{"formula": "Ca₃NiAg", "sg": "P2₁/m, monoclinic", "case": "(001) face, outermost layer Ca, subsurface Ag", "xc": "DFT-r2SCAN", "tensile surface stress averaged over directions [N/m]": 0.6}